{"compound": "amorphous Si2N2O substrate exposing 1.7 NH2, 3.4 OH and 3.4 NH sites per square nanometer", "system": "reaction N-H* + Ge2H6 → N-GeH3* + GeH4, supercell area 1.18 nm², p_gas = 10 Pa", "method": "transition-state theory on optB88-vdW//r2SCAN+rVV10", "remark": "r2SCAN+rVV10 missed its lab check on sticking probabilities; a higher saddle may lie on the way; an approximate top, which may be no true saddle; its edge-sharing tetrahedra may be unusually reactive; one patch of a glass that a learned potential made; the slab has a lower form; with estimated vibrations", "base-10 logarithm of the per-site net rate in s⁻¹ at 150 °C, assuming no competing reactions": -13.5, "base-10 logarithm of the per-site net rate in s⁻¹ at 250 °C, assuming no competing reactions": -10.9, "base-10 logarithm of the per-site net rate in s⁻¹ at 350 °C, assuming no competing reactions": -9.2, "base-10 logarithm of the per-site net rate in s⁻¹ at 450 °C, assuming no competing reactions": -7.9}
{"compound": "silicon-doped o-HfO2 (Pbcn), dopant content 6.25% of cation sites", "system": "epitaxially strained to the (111) plane of the polar phase at +1% biaxial strain, in its own lowest-energy orientation, single Hf30Si2O64 SQS", "method": "HSE06 on r2SCAN+rVV10 geometries", "remark": "not checked against measurements", "calculated Eg (counting any defect levels) [eV]": 6.5}
{"compound": "O_i in a-In-Ga-Zn-O (In:Ga:Zn = 3:2:1)", "system": "charge 0, as a peroxide ion, with O bonded to In at 2.13 Å, and O bonded to In at 2.26 Å, In at 2.36 Å, In at 2.37 Å", "method": "r²SCAN", "remark": "a learned potential made the glass", "length of the O-O bond [Å]": 1.492, "highest harmonic vibrational frequency of the defect atoms (host fixed) [cm-1]": 842, "⟨q_Bader⟩ of those O atoms [e]": -0.71}
{"compound": "the aqueous cleavage of the Si-O bond of Si(C2H5)(OH)2-OSiH3 (a cluster model of a low-k film or a silane's monolayer) by HF", "system": "3 further explicit waters, etchant at 1 mol/L, associative path", "method": "r2SCAN-D4/SMD//B3LYP-D4", "remark": "this method missed its lab check; in ωB97M-V/SMD it lies below a neighboring minimum, so is no barrier from that side", "activation free energy ΔG‡ from the isolated reactants to TS1 at 25 °C (H transfer with formation of the Si-F bond) [kJ mol⁻¹]": 59.1, "Gibbs free energy change from the isolated reactants to the second transition state (hydrogen transfer) at 25 °C [kJ mol⁻¹]": 45.2, "ΔG(separated reactants → Si-O cleavage TS3) at 25 °C [kJ mol⁻¹]": 48.0}
{"compound": "Ti7Cl16", "space_group": "Pnnm, orthorhombic", "method": "optB88-vdW//rev-vdW-DF2", "remark": "not checked against measurements; open d shells are described poorly without a U", "ΔfH at T = 298 K, harmonic, referenced to Ti(s) + Cl2(g) at p(Cl2) = 1 bar [eV/atom]": -1.808}
{"compound": "amorphous InGaZnO4", "system": "Ga atom (bonded to 6 O; 3.51 Å from the defect) at an O vacancy holding one H (charge -1; as H on metal; the missing O was bonded to 1 In, 1 Ga and 1 Zn; nearest metals Ga at 1.8 Å, Zn at 2.1 Å, In at 2.6 Å, Zn at 2.7 Å and Zn at 3.3 Å)", "method": "r²SCAN", "remark": "not checked against measurements; a learned potential made the glass; it may ionize in a larger cell; metals trap two of the electrons, and in HSE06 such forms are almost never as stable as charge +1; includes a lasting rearrangement of the glass; without the cell's charged background, about 0.2 eV higher per unit of positive charge; with the core hole its sign may differ", "Ga 1s BE shift (initial state only) vs. mean Ga BE of the defect-free film [eV]": -0.16, "ΔEB(Ga 1s, initial state) with respect to the same site in the defect-free cell [eV]": -0.08}
{"compound": "dissociation of adsorbed CH3NC(CH2)NCH3 into adsorbed CH3NCNCH3 and CH2 on the Si-terminated CoSi2(111) surface", "method": "r2SCAN+rVV10//rev-vdW-DF2", "remark": "the same calculation in rev-vdW-DF2 missed its lab check; no saddle, as the path falls straight to the products", "Ea along the proposed path (from the adsorbed reactant) [eV]": 1.15}
{"compound": "splitting of surface-bound Mo(NH2)Br4 into surface-bound Mo(NH2)Br3 and one bromine adatom on the (001) face of beta-Mo2N terminated by molybdenum and nitrogen", "method": "harmonic transition-state theory on rev-vdW-DF2", "remark": "this method missed its lab check on barriers", "log₁₀ of the forward rate constant kf (s⁻¹) at 200 °C": 11.5, "log₁₀ of the forward rate constant kf (s⁻¹) at 300 °C": 11.7, "log₁₀ of the forward rate constant kf (s⁻¹) at 400 °C": 11.9, "log10 of the reverse reaction rate per site in s⁻¹ at unit coverages and 300 °C": 2.9}
{"compound": "the reaction 2 Ni(CH2CHCH2)2(g) + 4 SiHCl3(g) → Ni2Si(s) + 3 SiCl4(g) + 4 CH3CHCH2(g)", "method": "ωB97M-V with measured sublimation enthalpies and rev-vdW-DF2's formation energy of the solid", "remark": "this method missed its lab check", "reaction enthalpy at 298 K [eV]": -6.24}
{"compound": "BN", "space_group": "F-43m, cubic", "system": "B interstitial (B(i)), charge 0, spin 1/2, about C2v symmetry, nucleus: B with 4 N at 1.43 to 1.60 Å, 1.43 Å from the atom with the most spin, mean of 2 alike", "method": "PBEsol on HSE06 geometries", "¹¹B Fermi contact term A_iso [MHz]": -8.82, "¹¹B anisotropic hyperfine constant b (A∥ = a + 2b) [MHz]": 2.25, "¹¹B quadrupolar coupling constant CQ [MHz]": 0.68, "net unpaired spin inside the atomic Voronoi polyhedron [electrons]": 0.000}
{"compound": "H adsorbed on clean W(110), coverage 1.2 nm⁻²", "system": "0.85 nm² surface cell", "method": "r2SCAN+rVV10", "remark": "from a provisional projection", "average ICOHP of the H-W bonds for added H coordinated to 3 W [eV]": -1.66, "ICOBI-derived mean bond order of H–W bonds formed by added H having 3 W in the first coordination shell": 0.22}
{"compound": "isolated V atom on free-standing Stone-Wales-defected graphene", "method": "rev-vdW-DF2 on r2SCAN+rVV10 geometries", "remark": "the same calculation in r2SCAN+rVV10 missed its lab check", "binding energy at the global-minimum site with respect to the free atom, positive if bound [eV]": 2.40, "ETS − E_free atom for penetration through the sheet [eV]": 0.30, "energy at the most stable site relative to an adatom on the pristine sheet [eV]": -1.13, "transition-state energy of through-layer migration, adatom on the pristine layer as reference [eV]": 1.57}
{"compound": "amorphous In-Zn oxide (In:Zn = 1:5)", "system": "Zn atom (bonded to 4 O; 2.53 Å from the defect) at interstitial H (charge +1; as a hydroxyl; nearest metals Zn at 2.4 Å, Zn at 2.5 Å, Zn at 2.5 Å, Zn at 2.6 Å and Zn at 2.7 Å)", "method": "HSE06 on r2SCAN geometries", "remark": "such values missed their lab check; a learned potential made the glass; includes a lasting rearrangement of the glass", "⁶⁷Zn quadrupole coupling C_Q (eQV_zz/h) [MHz]": -20.7}
{"compound": "wurtzite GaN", "space_group": "P63mc, hexagonal", "system": "complex formed by a missing Ga atom and a B-on-Ga substitution (VGa–BGa), charge -2, spin 1/2, about C1 symmetry, nucleus: N with 1 B at 1.66 Å and 3 Ga at 1.99 to 2.00 Å, 2.5 Å from the atom with the most spin", "method": "HSE06", "nitrogen-14 hyperfine interaction tensor eigenvalue closest to zero [MHz]": 13.6, "intermediate-magnitude principal value of the ¹⁴N hyperfine tensor [MHz]": 13.6, "¹⁴N hyperfine A-tensor eigenvalue with the largest absolute value [MHz]": 24.4, "core spin-polarisation contribution to the ¹⁴N Fermi contact term [MHz]": -3.35}
{"compound": "amorphous SiO2 surface with a coverage of 4.1 OH/nm²", "system": "etch step (*O)2Si(OH)2 + H2O(g) → (*O)Si(OH)3 + *OH (H2O breaking the Si-O back bond, with a neighbouring group of the surface as the proton's relay; once the site has reacted with 1 H2O), scission of the 1.64 Å bond at the Si with starting Si-O bonds of 1.62, 1.63, 1.63 and 1.64 Å, in-plane cell area 1.45 nm²", "method": "HSE06-D3(BJ)//r2SCAN+rVV10", "remark": "not checked against measurements; one patch of a glass that a learned potential made; one site of one small amorphous model; the surface is metastable, as it has a lower form", "energy change on adsorption of the intact reactant (negative if bound) [eV]": -0.73, "energy change on forming the product from the separated reactants [eV]": -0.22, "net energy change from non-interacting reactants to product at the preferred site among those tested [eV]": -0.58}
{"compound": "OH-terminated amorphous HfO2 (6.7 OH nm⁻²)", "system": "reaction Si(nBu)(OH)3 → C4H11O3Si* + H* (by O-H scission; Si(nBu)(OH)3 = butyltrihydroxysilane), supercell area 1.19 nm², p_gas = 10 Pa", "method": "transition-state theory on HSE06-D3(BJ)//r2SCAN+rVV10", "remark": "r2SCAN+rVV10 missed its lab check on sticking probabilities; one patch of a glass that a learned potential made; other bonds change too; the product can fall back, so it assumes a further step that takes 1 s; the product is barely a minimum", "base-10 logarithm of the per-site net rate in s⁻¹ at 150 °C, assuming no competing reactions": -3.3, "base-10 logarithm of the per-site net rate in s⁻¹ at 250 °C, assuming no competing reactions": -2.7, "base-10 logarithm of the per-site net rate in s⁻¹ at 350 °C, assuming no competing reactions": -3.0, "base-10 logarithm of the per-site net rate in s⁻¹ at 450 °C, assuming no competing reactions": -4.8}
{"compound": "amorphous In-Ga-Zn oxide (In:Ga:Zn = 1:2:1)", "system": "Zn atom (bonded to 4 O; 3.98 Å from the defect) at an O vacancy (charge +2; the missing O was bonded to 2 Ga and 1 Zn; nearest metals Zn at 2.2 Å, Ga at 2.3 Å, Ga at 2.6 Å, Zn at 3.3 Å and Zn at 3.5 Å)", "method": "r²SCAN", "remark": "not checked against measurements; a learned potential made the glass; without the cell's charged background, about 0.2 eV higher per unit of positive charge; with the core hole its sign may differ", "Zn 1s BE shift (initial state only) vs. mean Zn BE of the defect-free film [eV]": -0.25, "ΔEB(Zn 1s, initial state) with respect to the same site in the defect-free cell [eV]": -0.18}
{"compound": "gas-phase dissociative electron attachment e⁻ + SiH2(tBu) → SiH2 + tBu⁻", "method": "B2GP-PLYP-D3(BJ)//ωB97X-D3(BJ)", "remark": "not checked against measurements", "thermochemical threshold at 0 K [eV]": 2.54}
{"compound": "TiN(111), with a full layer of NH in the places of the next N", "system": "reaction N-H* + HfCl4 → N-HfCl3* + HCl, 0.93 nm² cell", "method": "r2SCAN+rVV10", "remark": "this method missed its lab check on barriers", "activation energy Ea referenced to the adsorbed state [eV]": 0.43, "transition-state energy referenced to the reactants at infinite separation [eV]": -1.14}
{"compound": "the gas-phase reaction Ga(tBu)Cl2 → GaHCl2 + Me2C=CH2", "method": "PBE0-D3(BJ)", "size of the imaginary frequency along the reaction coordinate at the transition state [cm-1]": 904, "length of the C-H bond being cleaved at the first-order saddle point [Å]": 1.661, "length of the Ga-C bond being cleaved at the first-order saddle point [Å]": 2.091, "RTS(Ga-H) for bond formation [Å]": 1.668}
{"compound": "wurtzite Al0.67Sc0.33N doped with 8.33% La on the cation sites", "system": "(0001) epitaxial film, biaxial strain of +1%, alloy modelled by one Al28Sc16La4N48 SQS, spatially uniform P reversal passing through hexagonal BN-like layers", "method": "LDA", "remark": "the same calculation in r2SCAN+rVV10 missed its lab check; real films switch at far lower fields", "intrinsic switching field from the maximum slope of the energy path, forward [MV/cm]": 20.2, "backward intrinsic coercive field (maximum-slope estimate from the switching path) [MV/cm]": 21.1}
{"compound": "free-standing wurtzite (P6_3mc) AlN(10-10) slab with 6 cation layers", "system": "double-sided adsorption, 2 NH3 per side per (2×1) cell of 31 Å²", "method": "r2SCAN+rVV10", "remark": "not checked against measurements", "bulk-normalized polar displacement at the slab center (component along the bulk polarization) [%]": 100, "in-plane cation–anion polar displacement magnitude δ∥ at the film center [Å]": 0.588, "size of the out-of-plane polar shift between the cation and anion sublattices in the middle of the film [Å]": 0.000}
{"compound": "a 6-atom Mo cluster on monolayer WS2", "system": "unreacted with the surface", "method": "r2SCAN+rVV10", "remark": "this method missed its lab check; the program warned about an electronic state", "energy of the heaped or upright form less the flat-lying form [eV]": -2.44}
{"compound": "pair of neutral Te and Hf atoms in vacuum", "system": "ΔE = E_pair − ΣE_atom, lowest electronic state identified", "method": "scalar-relativistic LDA", "remark": "not checked against measurements; lacks spin-orbit coupling, which matters here", "interaction potential at an internuclear distance of 1.1 Å [eV]": 185.1, "interaction potential at an internuclear distance of 1.2 Å [eV]": 121.5, "interaction potential at an internuclear distance of 1.3 Å [eV]": 79.73, "interaction potential at an internuclear distance of 1.4 Å [eV]": 52.55, "interaction potential at an internuclear distance of 1.5 Å [eV]": 34.69, "interaction potential at an internuclear distance of 1.6 Å [eV]": 21.98}